Simulation summary

Ba4ZrSn3O12 (Im-3m)
functional: SevenNet-0 (machine-learned potential)
remark: without LO-TO splitting
highest phonon wavenumber at q = 0 (without LO–TO splitting): 726 cm-1

Hf2CN (P4/mmm), -1.6% biaxial strain in the (001) plane
functional: GGA-PBEsol
remark: without LO-TO splitting
highest phonon wavenumber at q = 0 (without LO–TO splitting): 594 cm-1

MgZnSe2 (R-3m)
functional: GGA-PBE
remark: without LO-TO splitting
highest phonon wavenumber at q = 0 (without LO–TO splitting): 259 cm-1

CsCl-type CoFe, (001) plane strained biaxially by -3.6%
functional: GGA-PBE
remark: without LO-TO splitting
highest phonon wavenumber at q = 0 (without LO–TO splitting): 262 cm-1

SnSi5Ge6 (C2)
functional: GFN1-xTB (tight binding)
remark: without LO-TO splitting
highest phonon wavenumber at q = 0 (without LO–TO splitting): 343 cm-1

NaNdBiI (P4/mmm)
functional: MACE-MPA-0 (machine-learned potential)
remark: without LO-TO splitting
highest phonon wavenumber at q = 0 (without LO–TO splitting): 135 cm-1

cubic BaSnO3 (Pm-3m)
functional: CHGNet 0.3.0 (machine-learned potential)
remark: without LO-TO splitting
highest phonon wavenumber at q = 0 (without LO–TO splitting): 512 cm-1
experimental value: highest zone-centre phonon 723 cm⁻¹ (cubic perovskite, single crystal, LO3 mode, flux-grown, far-IR spectroscopy)

SnSi3Ge4 (P-43m)
functional: PET-OMat-S (machine-learned potential)
remark: without LO-TO splitting
highest phonon wavenumber at q = 0 (without LO–TO splitting): 374 cm-1

SrNbO3 (Pm-3m)
functional: LDA
remark: doubtful; without LO-TO splitting
highest phonon wavenumber at q = 0 (without LO–TO splitting): 650 cm-1

wurtzite AlP, +3% strain along [11-20], no Poisson relaxation
functional: GGA-PBEsol
remark: without LO-TO splitting
highest phonon wavenumber at q = 0 (without LO–TO splitting): 418 cm-1

α-GeTe (R3m)
functional: GGA-PBEsol
remark: without LO-TO splitting
highest phonon wavenumber at q = 0 (without LO–TO splitting): 122 cm-1
experimental value: highest zone-centre phonon 122 cm⁻¹ (rhombohedral, A1 mode, Raman)

PbSnS3 (R3m)
functional: PET-OMat-S (machine-learned potential)
remark: without LO-TO splitting
highest phonon wavenumber at q = 0 (without LO–TO splitting): 314 cm-1

PbSnSSe (P4/mmm), -1% uniaxial strain parallel to [110]
functional: GGA-PBE
remark: without LO-TO splitting
highest phonon wavenumber at q = 0 (without LO–TO splitting): 101 cm-1

PtGe (F-43m)
functional: PET-MAD-S 1.6 (machine-learned potential)
remark: without LO-TO splitting
highest phonon wavenumber at q = 0 (without LO–TO splitting): 228 cm-1

InScNP (P3m1), +2.25% biaxial strain in (0001), no Poisson relaxation
functional: GGA-PBE
remark: without LO-TO splitting
highest phonon wavenumber at q = 0 (without LO–TO splitting): 448 cm-1

SnGeO4 (Cmmm), +2.4% strain along [010], no Poisson relaxation
functional: r²SCAN
remark: without LO-TO splitting
highest phonon wavenumber at q = 0 (without LO–TO splitting): 781 cm-1

PbSnI4 (R-3m)
functional: rev-vdW-DF2
remark: without LO-TO splitting
highest phonon wavenumber at q = 0 (without LO–TO splitting): 141 cm-1

Co2PdNi3 (P3m1)
functional: EAM (force field)
remark: without LO-TO splitting
highest phonon wavenumber at q = 0 (without LO–TO splitting): 306 cm-1

TlYS2 (R-3m)
functional: r²SCAN
remark: without LO-TO splitting
highest phonon wavenumber at q = 0 (without LO–TO splitting): 271 cm-1

In5Al2P4As3 (R3m)
functional: GFN1-xTB (tight binding)
remark: without LO-TO splitting
highest phonon wavenumber at q = 0 (without LO–TO splitting): 363 cm-1

Ba2Au3Bi3O8 (R32)
functional: MACE-MPA-0 (machine-learned potential)
remark: without LO-TO splitting
highest phonon wavenumber at q = 0 (without LO–TO splitting): 399 cm-1

Sc2YN3 (P-3m1)
functional: MACE-MPA-0 (machine-learned potential)
remark: without LO-TO splitting
highest phonon wavenumber at q = 0 (without LO–TO splitting): 626 cm-1

PbSi5C3Ge3 (P3m1)
functional: PET-OMAD-S (machine-learned potential)
remark: without LO-TO splitting
highest phonon wavenumber at q = 0 (without LO–TO splitting): 759 cm-1

LaBi2 (Cmmm)
functional: MACE-MPA-0 (machine-learned potential)
remark: without LO-TO splitting
highest phonon wavenumber at q = 0 (without LO–TO splitting): 105 cm-1